Calculated properties

## silicon vacancy (V_Si) near the interface of SiO2 with (110)-oriented Si0.75Ge0.25 coherently strained to silicon, Si0.75Ge0.25 side of interface 1, d = 2.9 Å
HISS results
remark: one site in one model; includes a wider rearrangement of the stack; its rebonding leaves an atom further out short of a bond; the same calculation in HSE06 missed its lab check
ε(+1/0) − E_VBM, Si0.75Ge0.25: 0.02 eV
ε(0/-2) − E_VBM, Si0.75Ge0.25: 1.03 eV

## Te on Si's site near the interface of pseudomorphic Si0.75Ge0.25 on Si(001), 2.0 Å into the Si from interface 1, at a site bonded to 4 Si
r2SCAN results
remark: one site in one model; the same calculation in HSE06 missed its lab check
ε(+2/+1) − E_VBM, Si0.75Ge0.25: 0.19 eV
ε(+1/0) − E_VBM, Si0.75Ge0.25: 0.43 eV